Calculated properties

DFT-PBEsol run on Hf3Ga2 (space group P4/mbm) finished: mean atomic volume = 18.9 Å³ per atom